DFT results

r2SCAN+rVV10 gives RhTeCl in P6_3/mmc a theoretical excess of a free layer's least direct gap over its band gap of 0.14 eV, a depth of a free layer's highest filled level below the vacuum's of 6.36 eV, a step in the vacuum level across a free layer of 1.32 eV, a theoretical excess of a free layer's band gap over the crystal's of 0.82 eV and a net moment of a free layer of 0 μB per nm².

DFT-r2SCAN predicts that Zr2CAs in R-3m has a volume of 16.4 Å³/atom.

DFT-r2SCAN predicts that BaSi3O7 in C2 has an energy of formation of -3.05 eV/atom.

the RPA on formation and cohesion (on PBEsol's orbitals) predicts that LaRh2Si2 in I4/mmm has a formation energy by the RPA of -1.05 eV per atom.

DFT-r2SCAN gives NiIr5P in P4/mmm a density of 17.84 g/cm³, a cohesive energy of 6.24 eV/atom and a states at Fermi level of 0.828 per eV per atom.

DFT-r2SCAN predicts that LiFe3O6 in R3 has a largest atomic moment of 3.63 μB, a magnetisation of 0.00 T and a lead of parallel spins over the best other order of -191.5 meV per magnetic atom.

DFT-PBE predicts that Fe3Sb2S4 in P2_1/c has an energy of formation of -0.32 eV/atom.

r2SCAN+rVV10 predicts that WRuSn in F-43m has an energy of formation of 0.11 eV/atom.

r2SCAN+rVV10 predicts that Gd3Cu3Sb4 in I-43d has a net moment of 0.70 μB/atom.

DFT-HSE06 gives Rb2Au3As2 in P-3m1 a theoretical band gap of 1.15 eV.

r2SCAN+U predicts that Na2TiO3 in C2/m has a theoretical least direct gap of 3.89 eV.

DFT-r2SCAN gives Li2BaW2O8 in P321 an energy of formation of -2.58 eV/atom.